Simulation summary

Within DFT-r2SCAN, Cs3 O9 Pu2 Sr1 [Cm] is found to have a ΔH$_{f}$ of -2.49 eV/atom.